Computed values

The reaction RuCp2 → C10H9Ru* + H* (by C-H scission; RuCp2 = bis(cyclopentadienyl)ruthenium) on bare (010) surface plane of NiSi (Pnma indexing, shortest cell edge along b) (1.13 nm² cell) was studied in optB88-vdW//r²SCAN+rVV10 (remark: not checked against measurements; the slab has a lower form), where its ΔEr for forming the adsorbed products from the non-interacting reactants equals -1.41 eV.
The reaction Ru(EtCp)2 → C14H17Ru* + H* (by C-H scission; Ru(EtCp)2 = bis(ethylcyclopentadienyl)ruthenium) at a full inhibitor layer of butyl(dimethylamino)dimethylsilane (bound by SiMe2(nBu)(NMe2) → SiC8H20N* + ½ H2; 1.3 per nm²), less one molecule per cell, on bare Cu(111) (1.48 nm² cell) was studied in r²SCAN+rVV10 (remark: an unconfirmed saddle; the inhibitors move aside, over an unknown barrier), where its Bader charge on the reacting Cu atom in the transition state equals 0.19 e, its Bader charge on the reacting C atom in the transition state equals -0.35 e and its Bader charge on the reacting H atom in the transition state equals -0.15 e.
Within transition-state theory on r²SCAN+rVV10, the reaction O-H* + Hf(NMe2)4 → O-Hf(NMe2)3* + HNMe2 (Hf(NMe2)4 = tetrakis(dimethylamido)hafnium) at a full inhibitor layer of p-toluidine (bound by toluidine + OH* → C7H8N* + H2O; 4.2 per nm²) on non-crystalline HfO2 with 6.7 surface OH groups per square nanometer (1.19 nm² cell, gas at 10 Pa) (remark: not checked against measurements; from a constrained structure, not a true saddle; one patch of a glass that a learned potential made; with estimated vibrations) is found to have a log10 of the attempt frequency for reaction from the adsorbed state in s⁻¹ at 250 °C of 9.9 and a log10 of the surface reaction rate constant relative to the adsorbed state, k in s⁻¹, T = 250 °C of -46.1.
The reaction Ru(tmm)(CO)3 → Ru(tmm)(CO)2* + CO* (Ru(tmm)(CO)3 = tricarbonyl(trimethylenemethane)ruthenium) at a full inhibitor layer of 1,2-ethanedithiol (bound by ethanedithiol → C2H5S2* + ½ H2; 3.2 per nm²) on clean (0001) surface of ruthenium (1.57 nm² cell) was studied in rev-vdW-DF2//r²SCAN+rVV10 (remark: not checked against measurements; the inhibitors move aside, over an unknown barrier), where its ΔEr for forming the adsorbed products from the non-interacting reactants equals -1.03 eV.
The reaction MoO2Cl2 → MoO2Cl* + Cl* at a full inhibitor layer of butylphosphonic acid (bound by BuPO3H2 → PC4H10O3* + ½ H2; 4.8 per nm²), less one molecule per cell, on clean (111) surface of platinum (1.67 nm² cell) was studied in rev-vdW-DF2//r²SCAN+rVV10 (remark: not checked against measurements; the reference layer relaxed to a lower form), where its ΔEr for forming the adsorbed products from the non-interacting reactants equals -1.05 eV.
Within transition-state theory on optB88-vdW//r²SCAN+rVV10, bis(ethylcyclopentadienyl)ruthenium adsorbed on a full inhibitor layer of (dimethylamino)trimethylsilane (bound by SiMe3(NMe2) + H* → SiC3H9* + C2H7N; 3.3 per nm²), less one molecule per cell, on Si0.5Ge0.5(100) surface in which each Si–Ge dimer has OH on Si and H on Ge, with the OH alternating between the two sides of the row (1.22 nm² cell, gas at 10 Pa) (remark: not checked against measurements; one random arrangement of the alloy; with estimated vibrations) is found to have a lg θeq for molecular adsorption at 250 °C, with no reactions considered of -3.3.
The reaction [C6H6N]* + GaMe3 → Me* + [C6H6N]GaMe2 (GaMe3 = trimethylgallium) at a full inhibitor layer of aniline (bound by aniline → C6H6N* + ½ H2; 4.5 per nm²), less one molecule per cell, on TiN(100) (clean surface) (1.78 nm² cell, gas at 10 Pa) was studied in transition-state theory on optB88-vdW//r²SCAN+rVV10 (remark: not checked against measurements; with estimated vibrations), where its log10 of the net turnover frequency in s⁻¹ at 150 °C, neglecting competing reactions equals -12.0, its log10 of the net turnover frequency in s⁻¹ at 250 °C, neglecting competing reactions equals -8.7 and its log10 of the net turnover frequency in s⁻¹ at 350 °C, neglecting competing reactions equals -6.4.
Within r²SCAN+rVV10, the reaction MoOCl4 → MoCl4* + O* on Si(100)-(2×1):NH2,H (one pair per dimer, NH2 confined to one side of the dimer row) (1.18 nm² cell) (remark: this method missed its lab check on barriers; an electron probably moves on adsorption) is found to have an Ea from the adsorbed state of 0.94 eV.
Within transition-state theory on optB88-vdW//r²SCAN+rVV10, the reaction MoCl5 → MoCl4* + Cl* on β-Mo2N-type W2N(001), tetragonal, bare (1.46 nm² cell, gas at 10 Pa) (remark: r2SCAN+rVV10 missed its lab check on sticking probabilities; its electronic state is in doubt; no saddle was found; the product can fall back, so it assumes a further step that takes 1 s; the slab has a lower form) is found to have a log10 of the net turnover frequency in s⁻¹ at 150 °C, neglecting competing reactions of -1.2, a log10 of the net turnover frequency in s⁻¹ at 250 °C, neglecting competing reactions of -0.8, a log10 of the net turnover frequency in s⁻¹ at 350 °C, neglecting competing reactions of -0.6 and a log10 of the net turnover frequency in s⁻¹ at 450 °C, neglecting competing reactions of -0.4.
Within optB88-vdW//r²SCAN+rVV10, the reaction Ru(tmm)(CO)3 → C7H5O3Ru* + H* (by C-H scission, and then H2O leaves to the gas; Ru(tmm)(CO)3 = tricarbonyl(trimethylenemethane)ruthenium) at a full inhibitor layer of 3-hexyne (bound by hexyne + H* → C6H11*; 2.8 per nm²) on native cobalt oxide, modelled as wurtzite CoO(0001) with 5.7 bridging OH/nm² (1.40 nm² cell) (remark: not checked against measurements; this method nearly closes the oxide's gap) is found to have a ΔEr for forming the adsorbed products from the non-interacting reactants of 1.93 eV and a net reaction energy with reactants and products at infinite separation of 2.99 eV.
The initial uptake of methoxo(methyl)bis(methylcyclopentadienyl)hafnium with no inhibitor on bare Cu(111) vs. bare amorphous HfO2 (precursor at 10 Pa) was studied in transition-state theory on optB88-vdW//r²SCAN+rVV10 (no better than guessing on published processes) (remark: r2SCAN+rVV10 missed its lab check on sticking probabilities; first steps on ideal surfaces, not a film's selectivity; one patch of a glass that a learned potential made; the limits are for a further step that takes 1 s or no time; this approach missed its lab check on selectivity; uptake on Cu(111) may be too high; uptake on bare HfO2 may be too high), where its lower limit of the decadic logarithm of the Cu(111)/clean HfO2 uptake rate ratio at 150 °C equals -10.3, its lower limit of the decadic logarithm of the Cu(111)/clean HfO2 uptake rate ratio at 250 °C equals -9.7, its lower limit of the decadic logarithm of the Cu(111)/clean HfO2 uptake rate ratio at 350 °C equals -9.3, its upper bound on log10 of the ratio of the uptake rate on Cu(111) to that on bare HfO2 at 150 °C equals -2.1, its upper bound on log10 of the ratio of the uptake rate on Cu(111) to that on bare HfO2 at 250 °C equals -3.1 and its upper bound on log10 of the ratio of the uptake rate on Cu(111) to that on bare HfO2 at 350 °C equals -3.7.
Within transition-state theory on rev-vdW-DF2//r²SCAN+rVV10, (1,3-cyclohexadiene)(methylcyclopentadienyl)iridium adsorbed on methyl-functionalized amorphous SiO2 (model of SiOCH) with 2.8 Si-CH3/nm² and 1.4 OH/nm² (1.45 nm² cell) (remark: not checked against measurements; one patch of a glass that a learned potential made; the slab may have a lower form) is found to have an Arrhenius desorption activation energy of the intact molecule at 250 °C of 0.58 eV, a log10 k_des (k_des in s⁻¹) for desorption of the intact molecule at 150 °C of 10.9, a log10 k_des (k_des in s⁻¹) for desorption of the intact molecule at 250 °C of 12.2 and a log10 k_des (k_des in s⁻¹) for desorption of the intact molecule at 350 °C of 13.1.
The reaction N-H* + Hf(NMe2)4 → N-Hf(NMe2)3* + HNMe2 (Hf(NMe2)4 = tetrakis(dimethylamido)hafnium) at a full inhibitor layer of (dimethylamino)trimethylsilane (bound by SiMe3(NMe2) + H* → SiC3H9* + C2H7N; 2.5 per nm²) on amorphous Si2N2O with 1.7 NH2, 3.4 OH and 3.4 NH per nm² (1.18 nm² cell) was studied in rev-vdW-DF2//r²SCAN+rVV10 (remark: not checked against measurements; its edge-sharing tetrahedra may be unusually reactive; one patch of a glass that a learned potential made; the slab has a lower form), where its transition-state level, with the zero of energy at the separated reactants equals 1.49 eV, its Ea from the adsorbed state equals 2.04 eV, its ΔETS = ETS(with inhibitor) − ETS(without inhibitor), best site on each surface equals 2.34 eV, its ΔEr for forming the adsorbed products from the non-interacting reactants equals 1.19 eV and its net reaction energy with reactants and products at infinite separation equals 1.11 eV.
The reaction CoCp2 → C10H9Co* + H* (by C-H scission, and then H2O leaves to the gas, taking the surface's OH with it; CoCp2 = bis(cyclopentadienyl)cobalt) on disordered RuO2 layer on Ru(0001), with 3.8 OH per nm² (a model of ruthenium's native oxide) (1.57 nm² cell) was studied in RPBE//r²SCAN+rVV10 (remark: not checked against measurements; its electronic state is in doubt; one patch of a glass that a learned potential made), where its ΔEr for forming the adsorbed products from the non-interacting reactants equals 0.70 eV, its net reaction energy with reactants and products at infinite separation equals 0.51 eV and its by-product desorption energy equals -0.18 eV.
The reaction [C6H5N]H* + SiH3(NiPr2) → [C6H5N]SiH3* + HNiPr2 (SiH3(NiPr2) = (diisopropylamino)silane) at a full inhibitor layer of aniline (bound by aniline → C6H6N* + ½ H2; 2.7 per nm²) on clean (110) surface of tungsten (1.48 nm² cell, gas at 10 Pa) was studied in transition-state theory on optB88-vdW//r²SCAN+rVV10 (remark: not checked against measurements; an unconfirmed saddle; other bonds change too; the true top may be higher; with estimated vibrations), where its log10 of the net turnover frequency in s⁻¹ at 150 °C, neglecting competing reactions equals 4.2, its log10 of the net turnover frequency in s⁻¹ at 250 °C, neglecting competing reactions equals 4.3 and its log10 of the net turnover frequency in s⁻¹ at 350 °C, neglecting competing reactions equals 4.2.
The reaction Ru(dmpd)* + H2 → RuH(dmpd)* + H* (with that H on an atom that held the fragment) on hydroxylated monoclinic ZrO2(-111), with 4.5 bridging OH per nm², carrying the product of O-H* + Ru(dmpd)2 → O-Ru(dmpd)* + Hdmpd (1.33 nm² cell) was studied in ωB97M-V//r²SCAN+rVV10 (remark: not checked against measurements; the precursor's own reaction is doubtful), where its transition-state level, with the zero of energy at the separated reactants equals 0.34 eV and its ΔEr for forming the adsorbed products from the non-interacting reactants equals -0.59 eV.
The reaction N-H* + HfCl4 → N-HfCl3* + HCl on β-Si3N4(0001) with 6.0 Cl and 6.0 NH per nm² (1.50 nm² cell, gas at 10 Pa) was studied in transition-state theory on HSE06-D3(BJ)//r²SCAN+rVV10 (remark: r2SCAN+rVV10 missed its lab check on sticking probabilities; a lower path may exist; with estimated vibrations), where its log10 of the surface reaction rate constant relative to the adsorbed state, k in s⁻¹, T = 250 °C equals -22.2.
The reaction O-[C6H12BO2]* + MoCl5 → O-MoCl4* + [C6H12BO2]Cl at a full inhibitor layer of pinacolborane (bound by HBpin + H* → BC6H12O2* + H2; 2.7 per nm²), less one molecule per cell, on non-crystalline Al2O3 with 7.2 surface OH groups per square nanometer (1.11 nm² cell) was studied in optB88-vdW//r²SCAN+rVV10 (remark: not checked against measurements; one patch of a glass that a learned potential made; the slab has a lower form), where its ΔEr for forming the adsorbed products from the non-interacting reactants equals -0.76 eV and its net reaction energy with reactants and products at infinite separation equals -0.01 eV.
Within r²SCAN+rVV10, a full inhibitor layer of (dimethylamino)trimethylsilane (bound by SiMe3(NMe2) → SiC5H14N* + ½ H2) on clean (111) surface of rhodium (0.99 nm² cell, 2.0 molecules per nm²) (remark: this method missed its lab check on layers' densities and losses) is found to have a total reaction energy of the layer divided by its number of molecules of -0.87 eV.
The reaction [C6H6N]* + Ru(tmm)(CO)3 → [C6H6N]Ru(tmm)(CO)2* + CO (Ru(tmm)(CO)3 = tricarbonyl(trimethylenemethane)ruthenium) at a full inhibitor layer of aniline (bound by aniline + OH* → C6H6N* + H2O; 4.3 per nm²), less one molecule per cell, on non-crystalline InGaZnO4 with 6.9 surface OH groups per square nanometer (1.16 nm² cell) was studied in r²SCAN+rVV10 (remark: a spectator ligand has slipped on or left its metal; one patch of a glass that a learned potential made; the slab has a lower form), where its Bader charge on the reacting N atom in the transition state equals -1.30 e, its Bader charge on the reacting Ru atom in the transition state equals 0.81 e and its Bader charge on the reacting C atom in the transition state equals 1.16 e.
Within transition-state theory on optB88-vdW//r²SCAN+rVV10, the reaction O-H* + MoO2Cl2 → O-MoO2Cl* + HCl at a full inhibitor layer of trimethoxy(propyl)silane (bound by Si(nPr)(OMe)3 + H* → SiC5H13O2* + CH4O; 2.0 per nm²) on amorphous WO3 slab with a surface OH density of 4.1 per nm², modeling the native oxide on tungsten (1.46 nm² cell, gas at 10 Pa) (remark: not checked against measurements; from a constrained structure, not a true saddle; one patch of a glass that a learned potential made; with estimated vibrations) is found to have an Arrhenius activation energy at 400 °C, relative to the adsorbed state of 1.20 eV, a log10 of the surface reaction rate constant relative to the adsorbed state, k in s⁻¹, T = 400 °C of 4.2 and a log10 of the reactive sticking probability at 400 °C of -8.3.
Within transition-state theory on rev-vdW-DF2//r²SCAN+rVV10, the reaction CoCp2 → C10H9Co* + H* (by C-H scission; CoCp2 = bis(cyclopentadienyl)cobalt) at a full inhibitor layer of aniline (bound by aniline → C6H6N* + ½ H2; 2.0 per nm²), less one molecule per cell, on clean (0001) surface of cobalt (1.47 nm² cell, gas at 10 Pa) (remark: not checked against measurements; an unconfirmed saddle; with estimated vibrations) is found to have an Arrhenius activation energy at 250 °C, relative to the adsorbed state of 0.12 eV and a log10 of the reactive sticking probability at 250 °C of 0.0.
Within r²SCAN+rVV10, the reaction HfCp(NMe2)3 → C11H22HfN3* + H* (by C-H scission; HfCp(NMe2)3 = (cyclopentadienyl)tris(dimethylamido)hafnium) on NiAl(110) (clean surface) (0.92 nm² cell) (remark: not checked against measurements) is found to have a reaction energy from the separated reactants to the adsorbed products, with the surface annealed of -1.11 eV.
Within rev-vdW-DF2//r²SCAN+rVV10, the reaction Ru(C5H5)* + H2 → RuH(C5H5)* + H* (with that H on an atom that held the fragment) on O-Ru(C5H5)*-bearing amorphous Ta2O5 (4.7 OH per nm²) from O-H* + Ru(C5H5)2 → O-Ru(C5H5)* + C5H6 (1.27 nm² cell) (remark: not checked against measurements; a bond of the adsorbed molecule is much longer than in the gas; one patch of a glass that a learned potential made; the adsorbed and transition states count from slightly different forms of the surface; the slab has a lower form) is found to have an Ea from the adsorbed state of 1.15 eV.
Within optB88-vdW//r²SCAN+rVV10, the reaction O-H* + MoO2Cl2 → O-MoO2Cl* + HCl at a full inhibitor layer of bis(dimethylamino)dimethylsilane (bound by SiMe2(NMe2)2 + H* → SiC4H12N* + C2H7N; 2.0 per nm²) on Mo native oxide, modeled as a-MoO3 with 4.1 OH/nm² (1.46 nm² cell) (remark: not checked against measurements; from a constrained structure, not a true saddle; one patch of a glass that a learned potential made) is found to have a transition-state level, with the zero of energy at the separated reactants of -0.07 eV, an Ea from the adsorbed state of 0.68 eV and a ΔETS = ETS(with inhibitor) − ETS(without inhibitor), best site on each surface of -0.07 eV.